DFT results

Task: estimate the DFT (r2SCAN) result for a (0001) slab of InGe₆Se₈ [R3̄].
Answer: r2SCAN E_ads(H₂O, molecular) -0.27 eV

Q: What does r2SCANh give for ordered GaAs₀.₇₅P₀.₂₅ [P4̄3m]?
A: The E_form is -0.49 eV per atom.

Task: estimate the r2SCAN+rVV10 result for a (100) slab of xenotime-type scandium orthoarsenate.
Answer: electron affinity (semilocal DFT) 3.68 eV and ionisation potential from a semi-local functional 8.39 eV

Task: estimate the DFT (r2SCAN) result for a (010) slab of γ-C2S [Pnma].
Answer: surface energy γ 1.20 J/m²

Task: estimate the DFT (r2SCAN) result for Nb₇Te₆ [P1̄].
Answer: B0 50 GPa

Q: What does r2SCAN+rVV10 give for Fe₃Al₂Ge [P6₃/mmc]?
A: The D_calc is 6.27 g/cm3, the E_compound − E_competing phases is 41 meV per atom, the cohesion energy is 4.54 eV per atom and the electronic density of states at the Fermi level N(EF) is 0.33 per eV per atom.

Q: What does DFT (r2SCAN) give for Sc₅AsSe₄ [Immm]?
A: The elongation of the equilibrium crystal habit is 1.01, the flatness of the Wulff polyhedron is 1.001, the proportion of the equilibrium particle surface occupied by the dominant facet type is 67 %, the average surface energy γ_avg of the Wulff particle is 0.54 J/m², the 5 nm particle formation energy is -1.687 eV per atom and the sphericity (Wulff construction) is 0.81.

Q: What does r2SCAN+U give for Li₂ZnW₂O₈ [P1̄]?
A: The E_form is -2.24 eV per atom.